Computed values

BaCaSn2O6 in P4/mmm / rigid-ion Morse (force field) / atomic volume: 13.5 A^3/atom